formula	space group	system	functional	remark	top optical phonon [cm⁻¹]
bismuth oxyselenide	I4/mmm	ε_biax = +3% in the (100) plane, all other strains zero	DFT (LDA)	without LO-TO splitting	419
ScInS2	P63/mmc	-1.5% biaxial strain in the (0001) plane	DFT-r2SCAN	without LO-TO splitting	379
CdGaAsS	R3m	-	DFT-r2SCAN	without LO-TO splitting	312
CdZn3Se2Te2	Pm	-3.6% biaxial strain in the (010) plane	Stillinger-Weber (force field)	without LO-TO splitting	315
AgTlTe	P-6m2	-	MACE-MPA-0 (machine-learned potential)	without LO-TO splitting	138
RbAuF6	R-3m	same cell size and shape as CsAuF6	DFT-HSE06	without LO-TO splitting	636
SrCuBiSe3	P21/m	-	DFT-r2SCAN	without LO-TO splitting	181
A15 V3Pt	Pm-3n	+2.4% biaxial strain in the (001) plane, other dimensions held	MEAM (force field)	without LO-TO splitting	245